Q: What does r2SCAN+rVV10 give for a neutral Se vacancy in Sr<sub>2</sub>La<sub>2</sub>SiTe<sub>2</sub>Se (R-3m)?
A: The net moment change per monovacancy (ΔM<sub>vac</sub>) is 1 μ_B.

Task: estimate the r2SCAN+rVV10 result for a neutral Sr vacancy in Sr<sub>24</sub>As<sub>28</sub>Te<sub>27</sub> (Pm).
Answer: net moment change per monovacancy (ΔM<sub>vac</sub>) 0.00 μ_B

Q: What does r2SCAN+rVV10 give for a neutral Hg vacancy in thorium mercury telluride (Th<sub>2</sub>HgTe) (Fm-3m)?
A: The net moment change per monovacancy (ΔM<sub>vac</sub>) is 0.00 μ_B.

Q: What does r2SCAN+rVV10 give for a neutral Te vacancy in Tm<sub>12</sub>SbTe<sub>20</sub> (P2/m) (remark: 4f moments left out)?
A: The net moment change per monovacancy (ΔM<sub>vac</sub>) is 0.00 μ_B.

Task: estimate the r2SCAN result for a neutral O vacancy in Si<sub>5</sub>As<sub>6</sub>O<sub>25</sub> (P-1).
Answer: net moment change per monovacancy (ΔM<sub>vac</sub>) 0.00 μ_B

Task: estimate the r2SCAN+rVV10 result for a neutral Pt vacancy in intermetallic Rh<sub>3</sub>Pt<sub>3</sub>Sn<sub>2</sub>Bi<sub>4</sub> (C2/m).
Answer: net moment change per monovacancy (ΔM<sub>vac</sub>) 0.00 μ_B

Task: estimate the r2SCAN+rVV10 result for a neutral Ag vacancy in barium silver phosphide (Ba<sub>2</sub>AgP) (Fm-3m).
Answer: net moment change per monovacancy (ΔM<sub>vac</sub>) 1 μ_B

Q: What does r2SCAN give for a neutral O vacancy in Ta<sub>2</sub>Te<sub>3</sub>O<sub>14</sub> (P2<sub>1</sub>/c)?
A: The net moment change per monovacancy (ΔM<sub>vac</sub>) is 0.00 μ_B.